Calculated properties

BSE on r²SCAN run on POF3 (P-3m1) finished: linear dichroism of the P K edge = 1.707 Mb, depth of the P K edge's first peak under the conduction band by the Bethe-Salpeter equation = 3.5 eV